DFT results

compound	symmetry	theory	energy relative to the F-43m phase [meV per atom]
NaLiO	P6₃/mmc, #194	MACE-MPA-0+D3(BJ) (machine-learned potential)	-91.92